{"compound": "gaseous MnCpF", "system": "name: (cyclopentadienyl)fluoromanganese", "method": "G0W0@ωB97X-D3(BJ)//ωB97X-D3(BJ)", "remark": "not checked against measurements", "binding energy of the occupied level numbered 1 from the HOMO, degenerate sets counted once [eV]": 8.5, "binding energy of the occupied level numbered 2 from the HOMO, degenerate sets counted once [eV]": 9.4, "binding energy of the occupied level numbered 3 from the HOMO, degenerate sets counted once [eV]": 10.8, "binding energy of the occupied level numbered 4 from the HOMO, degenerate sets counted once [eV]": 11.8, "binding energy of the occupied level numbered 5 from the HOMO, degenerate sets counted once [eV]": 12.5, "binding energy of the occupied level numbered 6 from the HOMO, degenerate sets counted once [eV]": 12.8}
{"compound": "the reaction Al(N(CH3)2)3* + CuI* → Al(N(CH3)2)3I* + Cu* on Al/Cu-terminated θ-CuAl2(101)", "method": "RPBE//rev-vdW-DF2", "remark": "this method puts whole depositions too far uphill", "ΔEr (each adsorbed species calculated separately) [eV]": 0.55}
{"compound": "(0001) surface of β-Si3N4 bearing 6.0 NH2 and 6.0 NH per square nanometer", "system": "band of the symmetric N-H stretch of NH2 bonded to Hf and N (one mode per cell) at the reacting site after the step N-HfCl3* + N2H4 → N-HfCl2(NHNH2)* + HCl (earlier: HfCl4 binds at N-H and loses Cl as HCl), in-plane cell area of 1.5 nm²", "method": "PBEsol", "remark": "not checked against measurements; the product may have lower forms; rough, from few k-points", "infrared band strength per cell, summed over the two in-plane axes [km/mol]": 29}
{"compound": "the reaction Ru(C2H5)Cp(CO)2* → Ru(C2H5)(CO)2* + (Cp)* on Ru(0001) precovered with 7.5 NH per nm²", "system": "1.59 nm² cell", "method": "harmonic transition-state theory on RPBE//rev-vdW-DF2", "remark": "the layer has a lower arrangement that the search missed; may be too fast, as any rise to the separated fragments isn't counted; the reactant is unbound in this method, so this means little", "log10 of the rate constant of the forward reaction in s⁻¹ at 200 °C": 2.3, "log10 of the rate constant of the forward reaction in s⁻¹ at 300 °C": 4.6, "log10 of the rate constant of the forward reaction in s⁻¹ at 400 °C": 6.2}
{"compound": "bare tetragonal SrTiO3(001), TiO2-ended", "system": "ordered monolayer of the phosphonic acid C18H39O3P (R-PO(OH)2 → RPO3H* + H*, R = octadecyl, H* on a surface anion), molecules packed at 4.95 per nm², 3 to a cell", "method": "optB88-vdW on rev-vdW-DF2 geometries", "remark": "this kind of calculation missed its lab check; such changes were mostly too negative", "coating-induced vacuum level shift without band bending [eV]": -0.84}
{"compound": "ZrSSe (S-Zr-Se from the bottom) on HfSe2 bilayer with both layers on AbC sites", "system": "atomic planes listed from the bottom, A/B/C for anions, layers strained to share one in-plane unit cell", "method": "rev-vdW-DF2", "remark": "not checked against measurements", "absolute VBM position (referenced to the vacuum above) [eV]": -5.700, "E_CBM − E_vac (top side) [eV]": -5.388}
{"compound": "theta-Al2O3", "system": "Al-site vacancy, Al site with O coordination number 4 and average bond distance 1.77 Å, supercell moment 2 μB for charge -1, 1 μB for charge -2, metastable atomic arrangement for charge -1", "method": "HISS", "remark": "such values missed their lab check", "classical (Franck-Condon) emission energy for radiative electron capture at charge -1 [eV]": 3.95, "vertical absorption energy for exciting an electron from the defect at charge -2 to the conduction band [eV]": 7.24, "vertical emission energy for radiative capture of a hole by the defect in charge state -2 [eV]": 0.60, "vertical excitation energy from the VBM to the defect level, initial charge state -1 [eV]": 3.88}
{"compound": "gas-phase ligand exchange Ir(acac)(cod) + AlI3 → Ir(cod)I + Al(acac)I2", "system": "acac: acetylacetonate, cod: 1,5-cyclooctadiene", "method": "ωB97M-V//ωB97X-D3(BJ)", "Eckart tunneling coefficient of the highest-lying transition state at 100 °C": 1, "Eckart tunneling coefficient of the highest-lying transition state at 200 °C": 1, "Eckart tunneling coefficient of the highest-lying transition state at 300 °C": 1, "Eckart tunneling coefficient of the highest-lying transition state at 400 °C": 1}
{"compound": "amorphous In-Ga-Zn oxide (In:Ga:Zn = 2:1:1)", "system": "In atom (neighbours O at 2.15, 2.15, 2.18, 2.25 and 2.39 Å; H at 1.84 Å; nearest metal Zn at 3.22 Å; 1.84 Å from the defect) at interstitial H (charge -1; as H on metal; nearest metals In at 1.8 Å, Ga at 1.9 Å, Ga at 2.7 Å, Ga at 3.2 Å and In at 3.2 Å)", "method": "HSE06 on r²SCAN geometries", "remark": "such values missed their lab check, which had only other elements; a learned potential made the glass; the structure isn't a minimum in HSE06; usually not the lowest form at this charge; includes a lasting rearrangement of the glass", "¹¹⁵In quadrupolar coupling constant C_Q [MHz]": -127, "EFG tensor asymmetry": 0.51}
{"compound": "clean (0001) surface of titanium", "system": "etch step CH3Cl(g) → CH3 (on 3 Ti) + Cl (on 3 Ti) (CH3Cl breaking its C-Cl bond), surface area of 1.19 nm² per cell", "method": "r²SCAN+rVV10", "remark": "not checked against measurements; r2SCAN+rVV10's magnetism here may be an artefact", "adsorption energy of the unreacted molecule (negative = exothermic) [eV]": -0.53, "reaction energy ΔEr from the isolated reactants to the product [eV]": -4.41}
{"compound": "gas-phase conversion of Sc(NH2)2Br to Sc(NH2)3 via protonolysis by NH3 with release of HBr", "method": "PBE0-D3(BJ)//ωB97X-D3(BJ)", "remark": "the same calculation in ωB97M-V missed its lab check on transition metals' reaction enthalpies", "enthalpy change of the reaction at 298 K [kJ/mol]": 128.6}
{"compound": "tetragonal Nb4N3", "space_group": "I4/mmm, no. 139", "system": "vacancy-mediated Ca diffusion, occupying the Nb lattice site, associated with a missing Nb atom", "method": "RPBE on r²SCAN geometries", "remark": "not checked against measurements; activation energies built on it missed their lab check", "migration barrier within the (001) plane [eV]": 3.29, "upper bound on the migration barrier for three-dimensional diffusion [eV]": 4.34, "highest transition-state energy among the impurity hops, referenced to the ground-state impurity–vacancy complex [eV]": 3.02}
{"compound": "polar orthorhombic (Pca21) ZrO2 with Ti on 12.5% of the cation sites", "system": "clamped to the polar phase's (001) plane at 0% biaxial strain, in its own lowest orientation, one quasi-random Zr28Ti4O64 cell", "method": "r2SCAN", "remark": "not checked against measurements", "pseudocubic lattice parameter, shortest axis [Å]": 5.030, "intermediate pseudocubic lattice constant [Å]": 5.074, "maximum pseudocubic lattice parameter [Å]": 5.295}
{"compound": "c-BN", "system": "C–vacancy complex (C_B–V_N), charge +1, spin 1/2, about C3v symmetry, nucleus: B with 3 N at 1.52 to 1.54 Å, 2.75 Å from the atom with the most spin, mean of 3 alike", "method": "r²SCAN on HSE06 geometries", "nuclear quadrupole coupling constant of ¹¹B [MHz]": 1.78, "Voronoi spin population of the atom [electrons]": 0.073}
{"compound": "Mg substituting for Ni at the Σ3 (111)[1-10] symmetric tilt grain boundary in NiAl with the CsCl structure", "system": "most stable site, solute coverage of 1 atom per 0.57 nm²", "method": "r2SCAN", "shortest Mg–Al interatomic distance involving the solute [Å]": 2.60, "shortest Mg–Ni interatomic distance involving the solute [Å]": 2.71, "Mg solute charge from Bader analysis [e]": 1.57, "magnesium solute atomic volume from Voronoi analysis [Å^3]": 13.0}
{"compound": "gaseous SiH2(tBu)", "system": "name: (tert-butyl)dihydridosilicon", "method": "binary-encounter-Bethe (BEB) theory on G0W0 levels//ωB97X-D3(BJ)", "remark": "not checked against measurements", "total EI cross section (70 eV) [Å²]": 16.3, "total EI cross section (100 eV) [Å²]": 15.5, "total EI cross section (200 eV) [Å²]": 11.9, "total EI cross section (500 eV) [Å²]": 6.79, "total EI cross section (1000 eV) [Å²]": 4.07}
{"compound": "GaSb", "system": "Si–vacancy complex (Si_Sb–V_Sb), charge +2, Cs symmetry, local vibrational mode: the 2nd highest of 3", "method": "r2SCAN", "mode frequency (harmonic) [cm-1]": 367, "harmonic wavenumber for a supercell of 64 lattice sites with single-k-point sampling [cm-1]": 362, "ω_harm (defect ²⁸Si → ³⁰Si) [cm-1]": 357}
{"compound": "Si0.5Ge0.5(100)-(2×1), with one H on each dimer atom, then modified (H replaced by Cl: 3.3 per nm²)", "system": "recoil ejection of SiCl from the surface, kick along the outward normal to the group SiCl as a whole, which has 2 Si-Si and 1 Si-Ge bonds to the surface and whose Si lies 2.00 Å below the highest atom, 1.22 nm² cell at 0 K", "method": "r2SCAN", "mean Si-Si bond length between it and the surface before the kick [Å]": 2.35, "d(Si–Ge) for the bond to the surface before the kick [Å]": 2.46, "pre-kick Si-Cl bond length in the group [Å]": 2.08, "net Bader charge on the group before the kick [e]": -0.06}
{"compound": "SiBCN (amorphous, 8 at% H, model formula Si28B24N54C8H10)", "system": "reaction Si-N + CH3OH → Si-OCH3 + H-N of one molecule with one Si-N bond, lowest of all such bonds tested", "method": "rev-vdW-DF2 on r²SCAN+rVV10 geometries", "remark": "barely checked against measurements; the glass is a bond-switching model; this glass's gap and easiest reactions may be those of defects; probably about 0.2 eV too low, to judge by coupled cluster on molecules", "TS energy (relative to the isolated molecule and bare glass) [eV]": -0.49}
{"compound": "AlCl adsorbed on Al/Cu-terminated η2-CuAl(001) (axes b < c < a)", "method": "r²SCAN+rVV10//rev-vdW-DF2", "remark": "the same calculation in rev-vdW-DF2 missed its lab check on binding energies", "ΔG_ads (harmonic approximation, 200 °C, 10 Pa) [eV]": -0.95, "ΔG_ads (harmonic approximation, 300 °C, 10 Pa) [eV]": -0.71, "ΔG_ads (harmonic approximation, 400 °C, 10 Pa) [eV]": -0.47}
{"compound": "α-AlF3(01-12) at its fivefold site", "system": "ligand transfer F* + AlCl(CH3)2 → Cl* + AlF(CH3)2, which hands Cl to a top Al atom (originally bonded to 5 F), 1.92 nm² cell", "method": "RPBE//r²SCAN+rVV10", "remark": "not checked against measurements", "energy of the most stable bound state found, relative to the separated reactants [eV]": -1.46}
{"compound": "a shorted capacitor of polar (Pca21) Hf0.5Zr0.5O2 (001) between Ti-ended TiN(111) electrodes", "system": "8 cation planes thick, ordered alloy, at -1% biaxial strain, rock-salt TiN strained to fit the film, abrupt single-domain model, polarization counted from cubic fluorite", "method": "LDA on r²SCAN+rVV10 geometries", "remark": "the same calculation in HSE06 missed its lab check", "n-type SBH (polarization into the interface) [eV]": 0.83}
{"compound": "MgZnO2 (Pmc21) with Sn on 12.5% of the Mg sites (2.6×10²¹ cm⁻³)", "system": "ordered alloy, periodic array of neutral dopants, at the undoped r2SCAN lattice, no spin-orbit coupling", "method": "r2SCAN", "remark": "not checked against measurements; the host is distorted throughout the cell", "shift of the valence band maximum on doping, referenced to the host atomic cores [eV]": -0.069, "remaining spectral weight at the top of the valence band [%]": 81, "tin character of the valence band edge [%]": 0.1}
{"compound": "hexagonal TaSi2", "space_group": "P6_222, no. 180", "system": "C diffusing interstitially, CH4/H2 atmosphere with 1 bar of each gas, along the fastest direction [001], extrapolated from the dilute regime assuming no compound forms", "method": "RPBE + harmonic transition-state theory on rescaled r²SCAN geometries and vibrations", "remark": "not checked against measurements", "log₁₀ of the permeability Φ (atoms m⁻¹ s⁻¹) at 100 °C": -40.3, "log₁₀ of the permeability Φ (atoms m⁻¹ s⁻¹) at 400 °C": -9.9, "log₁₀ of the permeability Φ (atoms m⁻¹ s⁻¹) at 800 °C": 4.4}
{"compound": "In/Mo co-substituted anatase TiO2 with 2 In and 1 Mo on the Ti sublattice per 16 f.u.", "system": "stress-free C2 structure, lowest-energy arrangement identified, parent anatase axes, a ≤ b", "method": "PBEsol", "remark": "the same calculation in r2SCAN+rVV10 missed its lab check; functionals disagree on whether it's polar; the cell is polar, so this may be a frozen ferroelectric's response", "a-axis soft-mode frequency [cm-1]": 100, "wavenumber of the soft transverse optical phonon polarised along b [cm-1]": 100, "c-axis soft-mode frequency [cm-1]": 303, "soft-mode fraction of the ionic dielectric constant along a": 0.11, "fraction of the b-axis ionic permittivity due to the soft mode": 0.11, "proportion of the ionic dielectric response along c arising from the soft phonon": 0.29}
{"compound": "GdScO3 in its perovskite form", "system": "coherent (111) film at +2% biaxial strain, one P21/c domain, pseudocubic axes a, b, c from shortest to longest, 0 K, strain held constant", "method": "PBEsol", "remark": "not checked against measurements", "lowest eigenvalue of ε(0)": 22.4, "intermediate principal value of the static permittivity tensor": 25.5, "static dielectric constant εs (largest principal component)": 30.7}
{"compound": "a-InGaZnO4", "system": "reaction In-O + NH3 → In-NH2 + H-O of one molecule with one In-O bond, site: one bond selected for low TS energy, length: 2.09 Å, attacked In neighbours: 5 O, leaving O neighbours: 1 Zn + 2 In, angles to the bond at O: 93°, 132°", "method": "transition-state theory on r²SCAN+rVV10", "remark": "not checked against measurements; a learned potential made the glass; other bonds change too; may be several orders of magnitude too high; the search is unsure in glasses with a metal; rough, as the saddle's unstable mode wasn't resolved; a higher saddle may lie on the way; no tunnelling or back reaction", "common logarithm of the rate constant in s⁻¹ at T = 25 °C, given a molecule neighboring the bond": 2.2}
{"compound": "monoclinic HfO2", "system": "In–Nb complex (In_Hf–Nb_Hf), charge -1, spin 1/2, about C1 symmetry, nucleus: Nb with 7 O at 1.94 to 2.27 Å, part of the defect and with the most spin", "method": "DD-PBE0 on HSE06 geometries", "remark": "transition-metal guests' couplings missed their lab check; much of the isotropic part may be the PAW potential's error; the PAW potential put a test molecule's isotropic part far off; the orbital term is left out, and may be large", "⁹³Nb isotropic hyperfine coupling constant [MHz]": -242}
{"compound": "Zr-doped layered hexagonal Al0.75Sc0.25N with charge-compensating cation vacancies (Zr on 6.25%, vacancies on 2.08% of cation sites), layers held flat", "system": "pinned to the wurtzite polymorph's (0001) surface mesh, biaxial in-plane strain of -1%, cation disorder from a single Al32Sc12Zr3N48 SQS", "method": "r2SCAN", "remark": "not checked against measurements", "film energy relative to the wurtzite-type film [meV per formula unit]": 265.9}
{"compound": "amorphous Ga-Zn oxide (Ga:Zn = 1:2)", "system": "O atom (neighbours Ga at 1.91 Å (which has 4 O), Zn at 2.00 Å (4 O), Zn at 2.00 Å (4 O), Zn at 2.04 Å (4 O)), defect-free, quenched sample 5", "method": "r²SCAN ΔSCF", "remark": "not checked against measurements; a learned potential made the glass", "core-electron binding energy shift ΔCEBE of O 1s from the O mean in the defect-free film [eV]": 0.33}
{"compound": "gas-phase conversion of TiCl4 to Ti(CH3S)Cl3 via protonolysis by CH3SH with release of HCl", "method": "transition-state theory with Eckart tunneling on CCSD(T)//ωB97X-D3(BJ)", "remark": "the same calculation in ωB97M-V missed its lab check on rates; its basis overbinds saddles with such heavy atoms, so the barrier is probably too low", "log₁₀ of the rate coefficient in cm³ molecule⁻¹ s⁻¹ at 100 °C in the high-pressure limit": -25.1, "log₁₀ of the rate coefficient in cm³ molecule⁻¹ s⁻¹ at 200 °C in the high-pressure limit": -22.7, "log₁₀ of the rate coefficient in cm³ molecule⁻¹ s⁻¹ at 300 °C in the high-pressure limit": -21.1, "log₁₀ of the rate coefficient in cm³ molecule⁻¹ s⁻¹ at 400 °C in the high-pressure limit": -19.9}
{"compound": "monoclinic Al7BN8", "space_group": "Cm, no. 8", "system": "Fe incorporated on the B sublattice, ordered alloy", "method": "HSE06", "remark": "less sure for a partly filled d or f shell; the host's gap may be too narrow; this method missed its lab check", "donor level (0/+) above Ev [eV]": 0.15, "donor level (0/+) below Ec [eV]": 4.90, "acceptor level (-/0) above Ev [eV]": 2.79, "acceptor level (-/0) below Ec [eV]": 2.26}